Calculated properties

surface reaction C5H5* + O* → cyclo[CCHCHCHCH]* + OH* over Ru(10-11) by harmonic transition-state theory on optB88-vdW//rev-vdW-DF2 (remark: the same calculation in rev-vdW-DF2 missed its lab check on barriers) → log10 k_fwd (s⁻¹ per site, unit coverages) at 200 °C -1.4, log10 k_fwd (s⁻¹ per site, unit coverages) at 300 °C 1.2, log10 k_fwd (s⁻¹ per site, unit coverages) at 400 °C 3.0, log10 of the reverse rate coefficient in s⁻¹ per surface site at 300 °C, for unit coverages of the reacting species 6.2
α-cristobalite SiO2(101) terminated by 4.9 non-geminal single silanol groups per nm², reaction O-Zr(C5H5)(NMe2)2* + H2O + H2O → O-Zr(C5H5)(NMe2)(OH)* + HNMe2 + H2O (co-reactant's ligand exchange; following O-H* + ZrCp(NMe2)3 → O-Zr(C5H5)(NMe2)2* + HNMe2; the grafted Zr is bonded to one O of the surface), 1.63 nm² supercell by transition-state theory on r2SCAN+rVV10 (remark: this method missed its lab check on barriers; a higher saddle may lie on the way; the products lie above the transition state) → log10 of the rate coefficient in s⁻¹ for crossing the barrier out of the adsorbed state at 100 °C 5.5, log10 of the rate coefficient in s⁻¹ for crossing the barrier out of the adsorbed state at 200 °C 7.1, log10 of the rate coefficient in s⁻¹ for crossing the barrier out of the adsorbed state at 300 °C 8.2, log10 of the rate coefficient in s⁻¹ for crossing the barrier out of the adsorbed state at 400 °C 9.0
RuSi [Pm-3m], interstitial Cl diffusion, at the top of the highest barrier on the 3D diffusion pathway, 4 Si and 2 Ru neighboring Cl by r²SCAN → nearest Cl–Si separation 2.07 angstrom, nearest Cl–Ru separation 2.09 angstrom, separation of the chlorine atom from the closest ideal Cl-neighboring ruthenium lattice site 1.51 angstrom, Cl hop length 2.06 angstrom
SiGe oxide etching by aqueous HF plus H3O⁺ (cluster Ge(OH)3-OSi(OH)3, Ge-O bond broken), associative route in 1 M pre-associated etchant with 3 extra explicit solvent waters, an alternative to the lowest-lying route located by ωB97M-V/C-PCM//B3LYP-D4 (remark: this method missed its lab check) → free energy of activation ΔG_act (25 °C, max. rise from reactants or any prior minimum) 39.3 kJ/mol
a-Si3N4 slab terminated by NH2 (4.3 nm⁻²) and NH (4.3 nm⁻²), reaction [C5H9O2]* + MoO2Cl2 → Cl* + [C5H9O2]MoO2Cl at a full inhibitor layer of pivalic acid (bound by tBuCOOH + NH2* → C5H9O2* + NH3; 3.4 per nm²), less one molecule per cell,, cell footprint 1.16 nm², gas pressure set to 10 Pa by transition-state theory on rev-vdW-DF2//r2SCAN+rVV10 (remark: not checked against measurements; from a constrained structure, not a true saddle; its edge-sharing tetrahedra may be unusually reactive; one patch of a glass that a learned potential made; the slab has a lower form; with estimated vibrations) → log10 of the rate constant from the adsorbed state in s⁻¹ at 400 °C 3.0
ZnO (P63mc) at a doping level of 1.2×10²¹ cm⁻³ (2.78% substitution of Zn by Ge), without spin-orbit coupling, periodic arrangement of neutral dopant atoms, undoped bulk r2SCAN cell dimensions by HSE06 on r2SCAN geometries (remark: not checked against measurements) → Fermi energy referenced to the CBM (RBA, dopant-free host, same electron density) 1.663 eV, DOS(EF) of the pristine host under equivalent rigid-band electron doping 2.9e+21 per eV per cm³
vacuum-separated ZrO2 (101) slab containing 8 cation planes and constructed from the non-centrosymmetric orthorhombic structure (space group Pca2_1), polar axis c, in-plane lattice relaxed, with areas as cut, with 1 × (OH⁻ added on the positive face and H⁺ added on the negative face) per 37 Å² cell by HSE06 on r2SCAN+rVV10 geometries (remark: this method missed its lab check; sensitive to the arrangement of H; the k-mesh can miss a band edge) → bulk-referenced ionization potential of the positively polarized surface 6.88 eV, ionisation energy I from bulk Ev at the surface with negative bound charge 6.92 eV
SiCl(CH3)2* → Si(CH3)2* + Cl* on Ni(111) by harmonic transition-state theory on RPBE//rev-vdW-DF2 → 200 °C forward rate constant, log10(k/s⁻¹) 11.4, 300 °C forward rate constant, log10(k/s⁻¹) 11.6, 400 °C forward rate constant, log10(k/s⁻¹) 11.7, log10 of the reverse rate coefficient in s⁻¹ per surface site at 300 °C, for unit coverages of the reacting species 8.8
gaseous SH(OiPr), name: hydrido(isopropoxo)sulfur by B2GP-PLYP-D3(BJ)//ωB97X-D3(BJ) (remark: not checked against measurements; the ion is at best metastable) → AIE 8.41 eV
interstitial O in amorphous In-Ga-Zn oxide (In:Ga:Zn = 1:3:6), at a site where it rests at charge 0 as a peroxide ion, with O bonded to Ga at 1.95 Å, Zn at 2.00 Å, Zn at 2.23 Å, and O bonded to In at 2.31 Å, In at 2.36 Å by HSE06 (relaxed in HSE06) (remark: a learned potential made the glass; not checked against measurements, and a related check on crystals missed; the RPA puts such levels lower in energy; one site in one model; includes a lasting rearrangement of the glass) → (−2/0) transition level below the conduction band 1.22 eV
near-interfacial H_i defect in the Al2O3-on-4H-SiC(0001) structure, 3.7 Å into the amorphous Al2O3 from interface 1, the Si face, (0001), of 4H-SiC against Al2O3, bonded to 1 O at charge +1, bonded to 2 Al at charge -1 by HSE (remark: one site in one model; a metastable level; its depth differs with its charge; this method missed its lab check; includes rebonding) → Franck–Condon level for 0 → -1 above the valence band top of 4H-SiC 2.91 eV, structural relaxation energy after vertical charging, q = 0 to q = -1 2.46 eV, configuration coordinate displacement ΔQ for the 0/-1 transition 4.1 amu^½ Å
amorphous SiBCN containing 8 atomic percent hydrogen (modeled as Si28B24N54C8H10), reaction B-C + HF → B-F + H-C of one molecule with one B-C bond, lowest located in a site search for this bond type by r2SCAN+rVV10 (remark: barely checked against measurements; the glass is a bond-switching model; this glass's gap and easiest reactions may be those of defects; probably about 0.2 eV too low, to judge by coupled cluster on molecules; the molecule may have easier ways to react) → barrier height ΔE‡ relative to the infinitely separated molecule and glass 0.05 eV
CaF2-type NiSi2, (110) single crystal, transport along [1-10], fully diffuse surface scattering (p = 0) by r2SCAN + a Boltzmann size-effect model (remark: not checked against measurements; its bulk resistivity comes from a calculation that missed its lab check) → square-wire resistivity at 295 K and 5 nm linewidth 43.3 μΩ cm, square-wire resistivity at 295 K and 10 nm linewidth 27.1 μΩ cm, square-wire resistivity at 295 K and 20 nm linewidth 19.0 μΩ cm
N2 adsorbed on Si-terminated NbSi2(10-12) by r2SCAN+rVV10//rev-vdW-DF2 (remark: the same calculation in rev-vdW-DF2 missed its lab check on binding energies) → ΔG_ads (harmonic approximation, 200 °C, 10 Pa) 0.65 eV, ΔG_ads (harmonic approximation, 300 °C, 10 Pa) 0.87 eV, ΔG_ads (harmonic approximation, 400 °C, 10 Pa) 1.09 eV
AlN, substitutional Ga impurity at the Al site (Ga_Al), with 1 × 10²⁰ cm⁻³ of charge-neutral defects by PBEsol (partly with r2SCAN force constants) + T-matrix and Boltzmann transport (remark: the same calculation in r2SCAN missed its lab check) → average defect scattering rate of 2 THz phonons from the force-constant difference alone 0.0064 ns⁻¹, average defect scattering rate of 3 THz phonons from the force-constant difference alone 0.033 ns⁻¹, average defect scattering rate of 4 THz phonons from the force-constant difference alone 0.11 ns⁻¹, average defect scattering rate of 6 THz phonons from the force-constant difference alone 1.2 ns⁻¹, average defect scattering rate of 8 THz phonons from the force-constant difference alone 5.9 ns⁻¹, average defect scattering rate of 12 THz phonons from the force-constant difference alone 4.7 ns⁻¹
gas-phase dissociative ionization e⁻ + SiH2(OMe2) → SiH(OMe2) + H⁺ + 2 e⁻ by CCSD(T)//ωB97X-D3(BJ) (remark: not checked against measurements) → thermochemical threshold at 0 K 16.91 eV